Simulation summary

With r2SCAN, from the Fermi surface, we obtain for CaMgAl₃ in I4̄m2 an average plasma frequency of 4.38 eV.